- ordered Hf0.75Zr0.25N (010) surface [C2/m], 8.0 Å slab: LDA (remark: doubtful: it includes the strain energy of another functional's geometry) E_surf 3.41 J m⁻²
- yttrium nickel borocarbide (100) surface [I4/mmm], 7.0 Å slab: PET-MAD-S 1.6 (machine-learned potential) E_surf 2.29 J m⁻²
- silica (110) surface [C2221], 8.8 Å slab: PBEsol (remark: doubtful: it includes the strain energy of another functional's geometry) E_surf 1.56 J m⁻² [lab value: SiO2 (amorphous): mean surface energy 0.259 J/m² (296 K, heat of solution)]
- ordered Cd0.5Zn0.5S (11-20) surface [P3m1], 3.9 Å slab: PET-OMat-S+D3(BJ) (machine-learned potential) E_surf 0.46 J m⁻²